DFT results

We ran DFT-r2SCAN on PuCaNaF$_{6}$ (space group P3) and found that its minimum Na–F interatomic distance is 2.31 Å, its minimum Ca–F interatomic distance is 2.36 Å and its minimum Pu–F interatomic distance is 2.37 Å.
We ran DFT-r2SCAN on Zr$_{4}$CuS$_{8}$ (space group F$\bar{4}$3m) and found that its minimum Cu–S interatomic distance is 2.30 Å and its minimum Zr–S interatomic distance is 2.55 Å.
We ran DFT-r2SCAN on CrAsTe (space group P2$_{1}$3) and found that its minimum Cr–As interatomic distance is 2.58 Å and its minimum As–Te interatomic distance is 2.62 Å.
We ran r2SCAN+rVV10 on Y3SnSe2 (space group Immm) and found that its minimum Y–Se interatomic distance is 2.94 Å and its minimum Y–Sn interatomic distance is 2.96 Å.
When Cu$_{2}$Fe$_{3}$TiP$_{6}$O$_{24}$ (space group P1) is calculated with r2SCAN+U, the minimum P–O interatomic distance is 1.51 Å, the minimum Ti–O interatomic distance is 1.87 Å, the minimum Fe–O interatomic distance is 1.89 Å and the minimum Cu–O interatomic distance is 2.02 Å.
We ran r2SCAN+rVV10 on TlRb$_{3}$Cs$_{2}$I$_{6}$ (space group C2/m) and found that its minimum Tl–I interatomic distance is 3.59 Å, its minimum Rb–I interatomic distance is 3.60 Å and its minimum Cs–I interatomic distance is 3.74 Å.
When Mn$_{2}$LuO$_{5}$ (space group Pbam) is calculated with r2SCAN+U, the minimum Mn–O interatomic distance is 1.86 Å and the minimum Lu–O interatomic distance is 2.29 Å.
When Sn$_{2}$Zn$_{4}$Sc$_{3}$ (space group C2/m) is calculated with DFT-r2SCAN, the nearest-neighbour Zn–Zn distance is 2.42 Å, the minimum Zn–Sn interatomic distance is 2.64 Å and the minimum Sc–Zn interatomic distance is 2.89 Å.
When Ru2RhPt (space group P4mm) is calculated with DFT-r2SCAN, the nearest-neighbour Ru–Ru distance is 2.63 Å, the minimum Ru–Rh interatomic distance is 2.68 Å and the nearest-neighbour Pt–Pt distance is 2.70 Å.
We ran DFT-r2SCAN on GaCo (space group P2$_{1}$) and found that its minimum Co–Ga interatomic distance is 2.36 Å.
We ran DFT-r2SCAN on Pt2Cu5Au (space group I4/mmm) and found that its minimum Cu–Au interatomic distance is 2.63 Å, its nearest-neighbour Cu–Cu distance is 2.63 Å and its minimum Pt–Cu interatomic distance is 2.63 Å.
We ran DFT-r2SCAN on TaCuSe$_{3}$ (space group Pnma) and found that its minimum Cu–Se interatomic distance is 2.36 Å and its minimum Ta–Se interatomic distance is 2.42 Å.
We ran r2SCAN+rVV10 on CdBaI$_{4}$ (space group I4$_{1}$/amd) and found that its minimum Cd–I interatomic distance is 2.78 Å and its minimum Ba–I interatomic distance is 3.48 Å.
We ran DFT-r2SCAN on GaPdSm (space group Pnma) and found that its minimum Pd–Ga interatomic distance is 2.62 Å and its minimum Sm–Pd interatomic distance is 2.93 Å.
When NpHCl$_{6}$ (space group P$\bar{1}$) is calculated with r2SCAN+rVV10, the minimum H–Cl interatomic distance is 1.56 Å and the minimum Np–Cl interatomic distance is 2.46 Å.
When Ga$_{2}$RhNiLa (space group P4/nmm) is calculated with DFT-r2SCAN, the minimum Ni–Ga interatomic distance is 2.41 Å, the minimum Rh–Ga interatomic distance is 2.49 Å and the minimum La–Rh interatomic distance is 3.21 Å.
We ran DFT-r2SCAN on Ir$_{4}$MgB$_{3}$ (space group Pmmm) and found that its minimum Ir–B interatomic distance is 2.11 Å and its nearest-neighbour Mg–Mg distance is 2.82 Å.
When Al$_{2}$Ir$_{2}$FeMnTi$_{2}$ (space group P$\bar{4}$m2) is calculated with DFT-r2SCAN, the minimum Ti–Fe interatomic distance is 2.58 Å, the minimum Ti–Ir interatomic distance is 2.58 Å, the minimum Fe–Al interatomic distance is 2.60 Å, the minimum Ir–Al interatomic distance is 2.60 Å and the minimum Mn–Al interatomic distance is 2.65 Å.
When ZrSc$_{2}$Y (space group C2/m) is calculated with DFT-r2SCAN, the nearest-neighbour Zr–Zr distance is 2.84 Å, the minimum Sc–Zr interatomic distance is 3.09 Å and the minimum Y–Zr interatomic distance is 3.16 Å.
When Pt$_{2}$Rh$_{5}$Ni$_{2}$ (space group C2/m) is calculated with DFT-r2SCAN, the nearest-neighbour Pt–Pt distance is 2.63 Å, the minimum Ni–Rh interatomic distance is 2.64 Å and the nearest-neighbour Rh–Rh distance is 2.66 Å.
When PuAcNa$_{2}$Te$_{4}$ (space group P2/m) is calculated with r2SCAN+rVV10, the minimum Pu–Te interatomic distance is 3.17 Å, the minimum Na–Te interatomic distance is 3.21 Å and the minimum Ac–Te interatomic distance is 3.30 Å.
We ran DFT-r2SCAN on Ga$_{3}$Mn$_{2}$Ti$_{3}$ (space group P$\bar{6}$2m) and found that its minimum Ti–Mn interatomic distance is 2.57 Å and its minimum Mn–Ga interatomic distance is 2.61 Å.
When Pb$_{3}$Po$_{2}$At$_{2}$ (space group C2/m) is calculated with r2SCAN+rVV10, the minimum Pb–Po interatomic distance is 3.16 Å and the minimum Pb–At interatomic distance is 3.30 Å.
We ran DFT-r2SCAN on Zn$_{2}$Ti$_{2}$C (space group R$\bar{3}$m) and found that its minimum Ti–C interatomic distance is 2.09 Å and its nearest-neighbour Zn–Zn distance is 2.71 Å.
We ran DFT-r2SCAN on PtRuGd$_{2}$ (space group P4/mmm) and found that its minimum Gd–Ru interatomic distance is 2.98 Å and its minimum Gd–Pt interatomic distance is 3.03 Å.
We ran r2SCAN+rVV10 on La$_{2}$BaGe$_{2}$S$_{8}$ (space group Cc) and found that its minimum Ge–S interatomic distance is 2.19 Å, its minimum La–S interatomic distance is 2.85 Å and its minimum Ba–S interatomic distance is 3.07 Å.
When Pt$_{6}$Pd$_{2}$Rh (space group C2/m) is calculated with DFT-r2SCAN, the nearest-neighbour Pt–Pt distance is 2.68 Å, the minimum Rh–Pt interatomic distance is 2.68 Å and the minimum Pd–Pt interatomic distance is 2.71 Å.
When ZnMg$_{6}$CuO$_{8}$ (space group P4/mmm) is calculated with r2SCAN+U, the minimum Cu–O interatomic distance is 2.04 Å, the minimum Mg–O interatomic distance is 2.04 Å and the minimum Zn–O interatomic distance is 2.10 Å.
When RbTl2Br4 (space group P2/m) is calculated with r2SCAN+rVV10, the minimum Tl–Br interatomic distance is 2.99 Å and the minimum Rb–Br interatomic distance is 3.39 Å.
We ran DFT-r2SCAN on Ga$_{4}$Au$_{3}$Sr$_{2}$Sb (space group P$\bar{4}$m2) and found that its minimum Au–Ga interatomic distance is 2.53 Å, its minimum Ga–Sb interatomic distance is 2.77 Å and its minimum Sr–Ga interatomic distance is 3.41 Å.
When SrBa$_{2}$Si$_{2}$ (space group P4/mbm) is calculated with DFT-r2SCAN, the nearest-neighbour Si–Si distance is 2.38 Å, the minimum Sr–Si interatomic distance is 3.39 Å and the minimum Ba–Si interatomic distance is 3.48 Å.
When SnTi$_{12}$Sb$_{3}$ (space group Pmmm) is calculated with DFT-r2SCAN, the nearest-neighbour Ti–Ti distance is 2.60 Å, the minimum Ti–Sb interatomic distance is 2.92 Å and the minimum Ti–Sn interatomic distance is 2.92 Å.